Computed values

| crystal | space group | functional | volumetric mass density [g/cc] | energy relative to the most stable decomposition products [meV atom⁻¹] | cohesive energy (E_coh) [eV/atom] |
|---|---|---|---|---|---|
| triclinic AgPdF6 | P-1 | r2SCAN | 5.13 | -55 | 2.95 |